[PBEsol] Nb3CN2 (Immm), (010) surface, thickness t = 8.8 Å (remark: doubtful: it includes the strain energy of another functional's geometry): E_surf = 1.49 J m-2
[PET-OMat-S (machine-learned potential)] ordered Ba0.5Ca0.5 (Pm-3m), (110) surface, thickness t = 13.1 Å: E_surf = 0.24 J m-2